Computed values

- Ge2LiN3 (Cmc2_1, orthorhombic): DFT (PBEsol) density 4.85 g/cm³
- InS2Y (P-3m1, trigonal): optB86b-vdW net magnetic moment 0.00 μB per atom
- KNi2S3 (P-3m1): DFT (r2SCAN) static dielectric constant 14.6
- Rb2ZrV2O8 (P-3): DFT (r2SCAN) volume 19.1 Å³ per atom
- Be2CoSi (I4/mmm, tetragonal): DFT (r2SCAN) logarithmic mean energy of the phonons that couple in r2SCAN 21.8 meV, London penetration depth without defects in r2SCAN 46 nm, coherence length without defects in r2SCAN 43 nm, spread of the superconducting gap over the Fermi surface in r2SCAN 82 %, product of λ and the phonons' mean square energy in r2SCAN 849 meV²
- Cs2Te2 (Immm, orthorhombic): r²SCAN+rVV10 density 4.00 g/cm³, energy above competing phases 76 meV/atom, cohesive energy 2.67 eV/atom
- Ru2ScTc (Fm-3m, cubic): DFT (r2SCAN) formation energy -0.11 eV per atom
- Bi2O6PdZn (P2_1/c, monoclinic): r²SCAN, harmonic lowest optical phonon at Γ (negative if imaginary) by r2SCAN 61 cm⁻¹, highest phonon at Γ without the LO shift by r2SCAN 580 cm⁻¹, lowest phonon among the waves that double the cell (negative if imaginary) by r2SCAN 52 cm⁻¹, most imaginary phonon (negative, or 0 if there is none) by r2SCAN 0 cm⁻¹, top of the phonon spectrum by r2SCAN 611 cm⁻¹, mean phonon frequency by r2SCAN 292 cm⁻¹
- GeNb2Te4 (P21/c), orbitals: Ge Nb Te: r²SCAN+rVV10 share of Te p at the bottom of a free layer's empty states 43 %
- BiNiNbO5 (Pm): r²SCAN+rVV10 volume 13.7 Å³ per atom
- Fe3GaSc2 (P6_3/mmc, hexagonal): r²SCAN+rVV10 net magnetic moment 0.00 μB per atom
- Pa2AsP (R-3m): phonons alone in PBEsol, at 300 K mean free path of electrons at 300 K 15.8 nm
- KCo2Se2 (I4/mmm): r²SCAN+rVV10 calculated band gap 0.00 eV
- CaSn2 (Cmcm, orthorhombic): DFT (r2SCAN) volume 27.7 Å³ per atom
- P2Rb2Si (Ibam, orthorhombic): DD-r²SCANH with spin-orbit coupling excess of the least direct gap over the band gap by DD-r2SCANH 0.59 eV
- CaZn3 (P6_3/mmc, hexagonal): r²SCAN, from the Fermi surface mean plasma frequency 5.68 eV
- BaGaSn2Zn (I-4m2, tetragonal): DFT (r2SCAN) net magnetic moment 0.00 μB per atom
- MoN4Nb2Ti (P-6m2, hexagonal): DFT (r2SCAN) density 7.71 g/cm³, cohesive energy 6.48 eV/atom, states at Fermi level 0.22 per eV per atom
- B2C2Sr (I4/mcm, tetragonal): DFT (r2SCAN) density 3.73 g/cm³, energy above competing phases -38 meV/atom, cohesive energy 6.26 eV/atom
- ThAsSe (P4/nmm): DFT (PBEsol) volume 23.4 Å³ per atom
- Ni5P4Ta3 (Pm, monoclinic): DFT (r2SCAN) formation energy -0.71 eV per atom
- LiLuPb (P6_3mc, hexagonal): DFT (r2SCAN) energy above competing phases 6 meV/atom, states at Fermi level 0.18 per eV per atom
- BaCd2 (Imma): anisotropic Eliashberg theory in r²SCAN superconducting temperature by anisotropic Eliashberg theory in r2SCAN 0.6 K
- HfTcTi (I4mm, tetragonal): isotropic Eliashberg theory in PBEsol superconducting temperature by isotropic Eliashberg theory 9.5 K
- MoO6RbTa (C2, monoclinic): DFT (r2SCAN) density 5.42 g/cm³, energy above competing phases -5 meV/atom, cohesive energy 6.07 eV/atom
- CuKS (Pnma, orthorhombic): r²SCAN+rVV10 volume 28.5 Å³ per atom
- Cl2KNa (R-3m, rhombohedral), gap: G0W0: the Bethe-Salpeter equation (on r²SCAN's bands, from G0W0's gap) calculated photon energy of the first bright exciton (counted from G0W0's gap) 7.46 eV
- Cs3O8Ta (I-42m, tetragonal), temperature: 300: Boltzmann equation in PET-MAD, on a structure that the potential relaxed and DFT didn't mean lattice thermal conductivity at 300 K by the Boltzmann equation in a learned potential 0.79 W/(m K), lattice thermal conductivity in its best direction at 300 K by the Boltzmann equation in a learned potential 0.82 W/(m K), lattice thermal conductivity in its worst direction at 300 K by the Boltzmann equation in a learned potential 0.74 W/(m K), ratio of the best direction's lattice thermal conductivity to the worst's at 300 K by the Boltzmann equation in a learned potential 1.10, mean lattice thermal conductivity with one isotope of each element at 300 K by the Boltzmann equation in a learned potential 0.79 W/(m K), mean width of the phonons, as a share of their frequency, at 300 K by the Boltzmann equation in a learned potential 5.2 %
- F4HgRb2 (I4/mmm, tetragonal): DFT (r2SCAN) volume 20.6 Å³ per atom
- B4LuY (P6/mmm, hexagonal): r²SCAN, from the Fermi surface mean plasma frequency 5.34 eV
- SrUO4 (R-3m): DFT (r2SCAN) electronic permittivity 5.63, lowest optical vibration at Γ 126 cm⁻¹, highest vibration at Γ, with the longitudinal shift 751 cm⁻¹, mean frequency of the polar vibrations 257 cm⁻¹
- Ni3Zn5 (Cmmm): r²SCAN, for the best-conducting or the mean polarisation energy of the lowest plasmon for the best-conducting or the mean polarisation 13.96 eV